DFT results

| Formula | System | Theory | Remark | ²⁵Mg isotropic hyperfine coupling constant [MHz] | Dipolar hyperfine constant b(²⁵Mg) with A∥ = a + 2b [MHz] |
|---|---|---|---|---|---|
| MgO | carbon-on-oxygen substitution (CO), charge +2, spin 1, about C2v symmetry, nucleus: Mg with 5 O at 1.90 to 2.16 Å and 1 C at 2.10 Å, 2.1 Å from the atom with the most spin, mean of 2 alike | PBEsol on HSE06 geometries | this charge is never the stable one; the isotropic part lacks core polarization | 0.40 | -0.74 |